Calculated properties

Compound	Space group	Functional	Remark	ΔE_f [eV atom⁻¹]
YPt2SnP	P4/nmm	LDA	doubtful: it includes the strain energy of another functional's geometry	-0.89